First-principles data

With PET-OMat-S (machine-learned potential), we obtain for a (001)-oriented surface of tetragonal Mg4LaIr2 intermetallic in P42/mnm (10.0 Å film) a surface energy σ of 1.09 J m-2.
With r²SCAN, we obtain for a tetragonal ordered PbS0.2Se0.6Te0.2(100) slab in I4mm (4.3 Å film) a surface energy σ of 0.20 J m-2.
Calculations on a (110)-oriented surface of tetragonal Zr5Ti4Ir4 intermetallic in I4/m (22.4 Å film) with LDA (remark: doubtful: it includes the strain energy of another functional's geometry) yield a surface energy σ of 2.59 J m-2.
With PET-OMat-S (machine-learned potential), we obtain for a (100)-oriented surface of tetragonal Pt3Cu4 intermetallic in I4/mmm (6.8 Å film) a surface energy σ of 1.74 J m-2.
With PET-OMat-S (machine-learned potential), we obtain for a (110)-oriented surface of orthorhombic Ir5Rh intermetallic in Amm2 (6.9 Å film) a surface energy σ of 2.59 J m-2.
Calculations on a (010)-oriented surface of orthorhombic MnFe2Ni3 intermetallic in Amm2 (6.9 Å film) with BEEF-vdW (remark: doubtful: it includes the strain energy of another functional's geometry) yield a surface energy σ of 2.09 J m-2.
Calculations on a (11-20)-oriented surface of hexagonal FePt2 intermetallic in P63/mmc (8.6 Å film) with HSEsol (remark: doubtful: it includes the strain energy of another functional's geometry) yield a surface energy σ of 1.92 J m-2.
With PET-MAD-S 1.6+D3(BJ) (machine-learned potential), we obtain for the (101) surface of LaNbO4 in I41/a (9.7 Å film) a surface energy σ of 1.19 J m-2.
Calculations on a (100)-oriented surface of tetragonal Zr5Cu2Al intermetallic in I4/mmm (6.4 Å film) with PET-MAD-S 1.6 (machine-learned potential) yield a surface energy σ of 1.78 J m-2.
Calculations on the (110) surface of KAuC2 in P4/mmm (9.0 Å film) with r²SCAN yield a surface energy σ of 0.18 J m-2.
Calculations on a tetragonal ordered Hf1.5Ti0.5Pd(110) slab in P4mm (9.1 Å film) with HSEsol (remark: doubtful: it includes the strain energy of another functional's geometry) yield a surface energy σ of 2.07 J m-2.
As measured, ZnSe (F-43m) has a surface energy of 0.6 J/m² ((110) face, fracture energy, fracture experiments). Calculations on a tetragonal zinc selenide ZnSe(100) slab in P42/mnm (10.3 Å film) with GGA-PBEsol yield a surface energy σ of 0.26 J m-2.